omega-phase titanium (ε = +1.5% along [0001], all other strain components zero) was studied in DFT (LDA), where its N(E) within ~0.2 eV of E$_{F}$ equals 1.054 states/eV per atom, its avg. Fermi velocity v$_{F}$ equals 2.285 10⁵ m/s, its elastic strain energy equals 2.780 meV per atom and its axial stress under uniaxial loading (tensile positive) equals 3.797 GPa.
Within HISS+SOC, AgHg2GaS4 (I-42m) is found to have a B$_{0}$ of 68 GPa.
Cd$_{3}$MgS$_{4}$ (I$\bar{4}$2m, no. 121) was studied in GW (G₀W₀@PBEsol), where its theoretical electronic band gap equals 2.59 eV.
CGeSi (Imm2, no. 44) (uniaxial strain ε = +3% along [100]) was studied in DFT-PBEsol, where its N(E) within ~0.2 eV of E$_{F}$ equals 0.061 states/eV per atom, its elastic strain energy equals 6.898 meV per atom and its axial stress under uniaxial loading (tensile positive) equals 5.738 GPa.
Within EAM (force field), Au$_{3}$Ni (P4/mmm, no. 123) (-4.5% isotropic strain within the (001) plane) is found to have a wavenumber of the lowest-lying optical phonon at the Brillouin zone centre (negative if imaginary) of 56.65 cm^-1.
Within r2SCAN+D3(BJ)-ATM+SOC, As$_{3}$Ba$_{2}$In$_{2}$PSr (Cm, no. 8) (remark: doubtful: it includes the strain energy of another functional's geometry) is found to have a ΔH$_{f}$ of -1.05 eV atom⁻¹.
V8Pd (I4/mmm) (at 3 GPa) was studied in hybrid DFT (HSE06), where its N(E) within ~0.2 eV of E$_{F}$ equals 0.712 states/eV per atom.
Pd2Cd5Au (Cmmm) was studied in DFT (r2SCAN), where its volume per atom equals 18.2 Å^3/atom.
Within r2SCAN+D3(BJ)+SOC, Mo$_{4}$SSe$_{5}$Te$_{2}$ (P1, no. 1) (remark: doubtful: it includes the strain energy of another functional's geometry) is found to have a ΔH$_{f}$ of -0.66 eV atom⁻¹.
Within HLE16, LaNbO$_{6}$Pb$_{2}$ (I4/m, no. 87) (remark: doubtful) is found to have an electron band mass of 4.87 m0.
Within vdW-DF2, Cl$_{2}$FLa (R3m, no. 160) is found to have a volume per atom of 25.3 Å^3/atom.
Al$_{3}$As$_{2}$Sb (Imm2, no. 44) was studied in N12, where its volume per atom equals 24.2 Å^3/atom.
Within DFT-PBEsol, AlCuPt$_{2}$ (P4/mmm, no. 123) is found to have an electron-phonon resistivity at 300 K of 11.4 μΩ cm.
Within HISS+SOC, La2AuGe (Fm-3m) (on the lattice of La2ZnGe) is found to have a theoretical electronic band gap of 0.00 eV.
Within DFT-PBEsol, InMgPt$_{2}$ (Cmcm, no. 63) is found to have a ΔH$_{f}$ of -0.66 eV atom⁻¹.
GeO$_{8}$Si$_{3}$ (P$\bar{4}$, no. 81) was studied in DFT-PBEsol, where its static dielectric constant κ equals 4.3.
BaO$_{6}$PtSe (P312, no. 149) was studied in hybrid DFT (HSE06), where its theoretical minimum direct band gap equals 3.845 eV.
Within hybrid DFT (HSE06), Ag$_{2}$AuZn (P4/mmm, no. 123) (using the AuCu$_{2}$Zn cell parameters) is found to have a theoretical electronic band gap of 0.00 eV.
Pt10GaSn (P-1) was studied in WC, where its N(E) within ~0.4 eV of E$_{F}$ equals 0.855 states/eV per atom.
Within PET-OMAD-S (machine-learned potential), MoAgCu2 (Pmm2) is found to have a ΔH$_{f}$ of 0.40 eV atom⁻¹.
Within DFT (r2SCAN), AlGaN$_{2}$Sc$_{6}$ (Fm$\bar{3}$m, no. 225) is found to have a wavenumber of the lowest-lying optical phonon at the Brillouin zone centre (negative if imaginary) of 106.8 cm^-1.
Cu$_{2}$OSe (I$\bar{4}$2d, no. 122) was studied in hybrid DFT (HSE06), where its volume per atom equals 15.2 Å^3/atom.
Within MS-PBEl, Mo2IrRh (Cmmm) is found to have a volume per atom of 14.5 Å^3/atom.
Within DFT (LDA), SeTeZn$_{2}$ (P3m1, no. 156) (remark: without LO-TO splitting) is found to have a highest-frequency Γ mode without LO–TO splitting of 222 cm^-1.
TiNbGeC (P-3m1) was studied in DFT-PBEsol, where its C$_{33}$ equals 303.1 GPa, its C$_{44}$ equals 145.5 GPa, its isotropic Poisson ratio (VRH) equals 0.255, its longitudinal wave velocity of the polycrystalline aggregate equals 6.904 km s⁻¹, its aggregate shear-wave velocity V$_{S}$ equals 3.959 km s⁻¹ and its Debye temperature from elastic wave velocities equals 549.0 K.
AlKS$_{2}$ (I$\bar{4}$2d, no. 122) was studied in DSH, where its theoretical electronic band gap equals 5.90 eV.
Cd$_{4}$CsP$_{3}$ (P4/mmm, no. 123) was studied in DFT-PBEsol (remark: without LO-TO splitting), where its highest-frequency Γ mode without LO–TO splitting equals 264 cm^-1.
FrNbS$_{4}$Tl$_{2}$ (I$\bar{4}$2m, no. 121) was studied in DFT (r2SCAN), where its cell length a equals 7.782 angstrom, its lattice constant c equals 8.612 angstrom, its D$_{calc}$ equals 5.431 g/cm3, its average distance from each atom to its closest neighbor equals 2.664 angstrom and its average nearest-neighbor distance for sulfur atoms equals 2.287 angstrom.
Within DFT (r2SCAN), NbWV2Ge2 (P4mm) is found to have a D$_{calc}$ of 9.748 g/cm3, an average distance from each atom to its closest neighbor of 2.566 angstrom, a cell length a of 3.574 angstrom, a lattice constant c of 6.988 angstrom and an avg. NN distance at the Nb site (5 neighbors) of 2.625 angstrom.
Within vdW-DF3-opt2, WC-type NbN (P-6m2) is found to have a wavenumber of the lowest-lying optical phonon at the Brillouin zone centre (negative if imaginary) of 517.9 cm^-1.
1T-palladium ditelluride was studied in DFT (LDA), where its N(E) within ~0.2 eV of E$_{F}$ equals 0.458 states/eV per atom and its avg. Fermi velocity v$_{F}$ equals 7.289 10⁵ m/s.
BeHg3TeS3 (R3m) was studied in PET-OMat-S (machine-learned potential), where its volume per atom equals 25.6 Å^3/atom.